When an anatase TiO₂ supercell of 16 formula units containing 3 substitutional Ga (Ti site) and 1 interstitial Ga (lowest arrangement found, stress-free, space group P1, the ideal anatase cell's axes a ≤ b) is calculated with LDA (remark: not checked against measurements; includes local shifts around the defects), the mean Ti polar displacement along the a axis is 0.005 angstrom, the average b-axis polar displacement of titanium atoms is 0.009 angstrom, the avg. Ti polar shift ∥ c is 0.014 angstrom and the ionic polarisation (point-charge model, formal valences) is 7.2 μC/cm². We ran r2SCAN+rVV10 on (Mg, Si)-codoped w-AlN with Mg on 8.33% and Si on 8.33% of cation sites ((0001) film at +1% biaxial strain, one quasi-random Al40Mg4Si4N48 cell, single domain) (remark: not checked against measurements) and found that its elastic constant C11 is 372 GPa, its elastic constant C12 is 122 GPa, its elastic constant C13 is 105 GPa, its elastic constant C33 is 334 GPa and its elastic constant C44 is 121 GPa. We ran r2SCAN with semicore states on an O atom (bonded to 4 Ga at 1.96 to 2.28 Å) in amorphous Ga₂O₃ (defect-free, quenched sample 1) (remark: such values missed their lab check; a learned potential made the glass) and found that its NQCC C_Q for ¹⁷O is 2.53 MHz. We ran LDA on r2SCAN geometries on slip along [0001] on the (10-10) plane of hexagonal GaN (gallium nitride) (space group P6₃mc) (between atomic planes 1.84 Å apart) (remark: not checked against measurements; a relaxation didn't converge; the crystal came apart on this path, so it's no barrier to slip) and found that its γus (normal relaxation only) is 4534 mJ/m². When the band of the O-H stretch of weakly hydrogen-bonded OH bonded to Si (one mode per cell) at the reacting site after the step O-H* + SiMe3Cl → O-SiMe3* + HCl on amorphous SiO2 with 4.1 OH per nm² (1.5 nm² cell) is calculated with rev-vdW-DF2 (remark: such values missed their lab check in r2SCAN+rVV10; one small patch, and a learned potential made the glass; the product may have lower forms), the band position (harmonic approximation) is 3648 cm^-1. We ran rev-vdW-DF2 on a single Ni adatom on θ-TaN(0001), with a full layer of NH in the places of the next N (remark: an idealized termination) and found that its shortest interatomic distance to N at the equilibrium adsorption site (lowest in energy) is 1.89 angstrom, its vertical adatom height in the most favourable adsorption site, referenced to the clean surface's outermost atom is -0.26 angstrom, its q_Bader at the most stable adsorption site is 0.46 e and its abs(μ_spin) on the adatom (Hirshfeld, lowest site) is 0.68 μ_B. We ran r2SCAN+rVV10 on a C atom (in C5H5; bonded to H and 2 C, and to Ir of the surface; one of 5 alike) of the adsorbed product of the step RuCp2 → Ru(C5H5)* + C5H5* on Ir(111)-(2×2) with 0.25 ML of O in fcc sites (coverage 0.98 per nm²) (remark: the product may have lower forms) and found that its d(C–H) is 1.08 angstrom, its length of the shortest carbon–carbon bond is 1.42 angstrom, its largest bonded C–C distance is 1.49 angstrom, its r(C_ads–Ir_surf) is 2.22 angstrom and its height z (z = 0 at the top heavy atom of the adsorbate-free surface) is 0.9 angstrom. When a surface Co atom (bonded to 9 Co, and to F and Cl of the adsorbate; 0.2 Å above the adsorbate-free surface's top heavy atom) beside reacted ClF3 (split into Cl (on Co) and 3 × F (on Co)) on bare (0001)-oriented cobalt surface (coverage 1.19 per nm²) is calculated with r2SCAN on r2SCAN+rVV10 geometries (remark: other products may be lower), the ground-state Bader charge of Co is 0.31 e, the Co Bader charge (core-hole state, incl. hole charge) is 0.15 e, the ground-state local spin moment of Co is 1.96 μ_B and the Co atomic spin moment (core-hole state) is 0.61 μ_B.